Compound  Space group  Method  Result
monoclinic Cs-K-Zn-Sn compound CsK₃Zn₂Sn₂  Pm, No. 6  r2SCAN  m*_DOS (electrons) 1.1 m_0; 300 K effective density of conduction-band states NC 3e+19 cm^-3; energy separation to the next conduction band 0.70 eV; mh 1.7 m_0; valence band DOS mass 3.0 m_0; NV (300 K) 1.3e+20 cm^-3
orthorhombic cesium lithium chloride (CsLi₂Cl₃)  Pbcn, No. 60  r2SCAN+rVV10  m*_DOS (electrons) 0.42 m_0; 300 K effective density of conduction-band states NC 6.8e+18 cm^-3; energy separation to the next conduction band 0.73 eV; mh 2.8 m_0; valence band DOS mass 5.9 m_0; NV (300 K) 3.6e+20 cm^-3
Ba2Y2O5  P4/mmm  r2SCAN  m*_DOS (electrons) 0.74 m_0; 300 K effective density of conduction-band states NC 1.6e+19 cm^-3; energy separation to the next conduction band 2.43 eV; mh 1.6 m_0; valence band DOS mass 2.7 m_0; NV (300 K) 1.1e+20 cm^-3
orthorhombic barium magnesium fluoride (BaMg₂F₇)  Cmmm, No. 65  r2SCAN  m*_DOS (electrons) 29 m_0; 300 K effective density of conduction-band states NC 4e+21 cm^-3; mh 6.5 m_0; valence band DOS mass 6.6 m_0; NV (300 K) 4.2e+20 cm^-3; separation of the two highest valence bands in the VBM spin channel 0.00 eV
Fe2V3P6O24Te  P1  r2SCAN+U  m*_DOS (electrons) 16 m_0; 300 K effective density of conduction-band states NC 1.6e+21 cm^-3; energy separation to the next conduction band of the same spin 0.02 eV; valence band DOS mass 17 m_0; NV (300 K) 1.7e+21 cm^-3; separation of the two highest valence bands in the VBM spin channel 0.04 eV
MgMo2O2(PO4)2  P1  r2SCAN+U  m*_DOS (electrons) 7.3 m_0; 300 K effective density of conduction-band states NC 4.9e+20 cm^-3; energy separation to the next conduction band of the same spin 0.15 eV; mh 2.1 m_0; valence band DOS mass 7.5 m_0; NV (300 K) 5.1e+20 cm^-3
monoclinic sodium strontium lead oxide (Na₂Sr₃PbO₆)  C2/m, No. 12  r2SCAN  m*_DOS (electrons) 0.44 m_0; 300 K effective density of conduction-band states NC 7.4e+18 cm^-3; energy separation to the next conduction band 4.43 eV; mh 3.7 m_0; valence band DOS mass 9.3 m_0; NV (300 K) 7.1e+20 cm^-3
orthorhombic Li₃CuO₂F₂  Cmmm, No. 65  r2SCAN  m*_DOS (electrons) 11 m_0; 300 K effective density of conduction-band states NC 8.8e+20 cm^-3; mh 2.9 m_0; valence band DOS mass 4.4 m_0; NV (300 K) 2.3e+20 cm^-3; splitting of the top two valence bands 0.55 eV
tetragonal cesium thallium iodide (Cs₂TlI₅)  I4mm, No. 107  r2SCAN+rVV10  m*_DOS (electrons) 0.31 m_0; 300 K effective density of conduction-band states NC 4.3e+18 cm^-3; energy separation to the next conduction band 3.04 eV; mh 1.2 m_0; valence band DOS mass 4.2 m_0; NV (300 K) 2.2e+20 cm^-3
hexagonal NdP₃O₉·3H₂O  P6̄, No. 174  r2SCAN  m*_DOS (electrons) 0.53 m_0; 300 K effective density of conduction-band states NC 9.7e+18 cm^-3; energy separation to the next conduction band 1.33 eV; mh 14 m_0; valence band DOS mass 21 m_0; NV (300 K) 2.3e+21 cm^-3
trigonal BaN₂Br₂  P3̄m1, No. 164  r2SCAN+rVV10  m*_DOS (electrons) 4.6 m_0; 300 K effective density of conduction-band states NC 2.5e+20 cm^-3; energy separation to the next conduction band 0.00 eV; mh 8.8 m_0; valence band DOS mass 12 m_0; NV (300 K) 1.1e+21 cm^-3
KNiScS3  P21/m  r2SCAN  m*_DOS (electrons) 4.7 m_0; 300 K effective density of conduction-band states NC 2.6e+20 cm^-3; energy separation to the next conduction band of the same spin 0.21 eV; mh 1.8 m_0; valence band DOS mass 3.6 m_0; NV (300 K) 1.7e+20 cm^-3
tetragonal sodium americium molybdenum oxide (NaAmMo₂O₈)  I4̄, No. 82  r2SCAN  m*_DOS (electrons) 14 m_0; 300 K effective density of conduction-band states NC 1.3e+21 cm^-3; energy separation to the next conduction band of the same spin 1.16 eV; exchange splitting between the conduction band minima of the two spin channels 1.30 eV; mh 34 m_0; valence band DOS mass 23 m_0
monoclinic MgCrP₂O₇  C2, No. 5  r2SCAN+U  m*_DOS (electrons) 5.9 m_0; 300 K effective density of conduction-band states NC 3.6e+20 cm^-3; energy separation to the next conduction band of the same spin 1.53 eV; mh 14 m_0; valence band DOS mass 11 m_0; NV (300 K) 9e+20 cm^-3
rhombohedral yttrium scandium telluride (Y₃ScTe₆)  R3̄, No. 148  r2SCAN+rVV10  m*_DOS (electrons) 6.1 m_0; 300 K effective density of conduction-band states NC 3.8e+20 cm^-3; energy separation to the next conduction band 0.00 eV; mh 0.67 m_0; valence band DOS mass 1.2 m_0; NV (300 K) 3.1e+19 cm^-3
monoclinic CaReO₄Cl  C2/m, No. 12  r2SCAN  m*_DOS (electrons) 5.8 m_0; 300 K effective density of conduction-band states NC 3.5e+20 cm^-3; energy separation to the next conduction band 0.04 eV; mh 4.6 m_0; valence band DOS mass 6.2 m_0; NV (300 K) 3.9e+20 cm^-3
monoclinic potassium sodium silver phosphide (K₃NaAg₂P₂)  Pm, No. 6  r2SCAN+rVV10  m*_DOS (electrons) 0.43 m_0; 300 K effective density of conduction-band states NC 7e+18 cm^-3; energy separation to the next conduction band 0.38 eV; mh 2.1 m_0; valence band DOS mass 2.0 m_0; NV (300 K) 7.2e+19 cm^-3
monoclinic cesium strontium copper bromide (CsSrCuBr₄)  P2₁/m, No. 11  r2SCAN+rVV10  m*_DOS (electrons) 0.35 m_0; 300 K effective density of conduction-band states NC 5.1e+18 cm^-3; energy separation to the next conduction band 1.17 eV; mh 3.4 m_0; valence band DOS mass 5.1 m_0; NV (300 K) 2.9e+20 cm^-3
KBCF6  P21/c  r2SCAN  m*_DOS (electrons) 0.98 m_0; 300 K effective density of conduction-band states NC 2.4e+19 cm^-3; energy separation to the next conduction band 0.12 eV; mh 26 m_0; valence band DOS mass 16 m_0; NV (300 K) 1.6e+21 cm^-3
Cs2OsO2Cl4  I4/mmm  r2SCAN+rVV10  m*_DOS (electrons) 11 m_0; 300 K effective density of conduction-band states NC 9.1e+20 cm^-3; energy separation to the next conduction band 0.00 eV; mh 2.7 m_0; valence band DOS mass 5.8 m_0; NV (300 K) 3.5e+20 cm^-3
tetragonal Zn₂SnSiP₄  I4̄, No. 82  r2SCAN  m*_DOS (electrons) 0.45 m_0; 300 K effective density of conduction-band states NC 7.6e+18 cm^-3; energy separation to the next conduction band 0.22 eV; mh 0.45 m_0; valence band DOS mass 1.1 m_0; NV (300 K) 3.1e+19 cm^-3
tetragonal zinc gallium aluminum telluride (ZnGaAlTe₄)  I4̄, No. 82  r2SCAN+rVV10  m*_DOS (electrons) 0.39 m_0; 300 K effective density of conduction-band states NC 6.2e+18 cm^-3; energy separation to the next conduction band 0.56 eV; mh 0.60 m_0; valence band DOS mass 2.0 m_0; NV (300 K) 7.1e+19 cm^-3
monoclinic Mg₃FeSi₂O₈  P2₁/c, No. 14  r2SCAN+U  m*_DOS (electrons) 9.1 m_0; 300 K effective density of conduction-band states NC 6.9e+20 cm^-3; energy separation to the next conduction band of the same spin 0.00 eV; exchange splitting between the conduction band minima of the two spin channels 0.10 eV; valence band DOS mass 20 m_0; NV (300 K) 2.2e+21 cm^-3
triclinic C₁₅H₁₈N₂O₂S  P1̄, No. 2  r2SCAN+rVV10  m*_DOS (electrons) 12 m_0; 300 K effective density of conduction-band states NC 1.1e+21 cm^-3; energy separation to the next conduction band 0.02 eV; mh 16 m_0; valence band DOS mass 7.0 m_0; NV (300 K) 4.6e+20 cm^-3